Computed values

| crystal | space group | case | functional | remark | result |
|---|---|---|---|---|---|
| TiCoSi | P31m | W substituting for Si (next to 6 Co and 3 Ti), 1 in 9 | r2SCAN+rVV10+SOC | - | N(E) within ~0.4 eV of EF 0.692 states/eV per atom |
| HfTi3C2 | P-3m1 | neutral Hf vacancy, 36-atom cell, from the pure elements | r2SCAN+SOC | doubtful: it includes the strain energy of another functional's geometry | formation energy E_f 4.79 eV |
| Y4AlSiNO8 | P21/c | S substituting for N, 1 in 4 | mBJ | - | total spin moment ms of the cell 1 μ_B; largest atomic spin magnetic moment 0.127 μ_B |
| Sn3Si4C3 | P1 | neutral O interstitial, 30-atom cell | r2SCAN meta-GGA | - | N(E) within ~0.4 eV of EF 0.148 states/eV per atom |
| trigonal AuIn2SnBi (11-20) | No. 156 | 4.5 Å thick | DFT-LDA | doubtful | E_vac − EF 4.29 eV |
| rhombohedral ScHCl | No. 166 | two-dimensional structure, 3 ML | DFT-LDA | - | N(E) within ~0.2 eV of EF 0.210 states/eV per atom |
| monoclinic GaB2P3 | No. 8 | neutral O_i, 24-atom supercell, referenced to the pure elements | r2SCAN meta-GGA | - | formation energy E_f -1.66 eV |
| orthorhombic Co4Pt3Ni (010) | No. 71 | 5.6 Å thick | HISS | doubtful: it includes the strain energy of another functional's geometry | specific surface energy 1.71 J/m2 |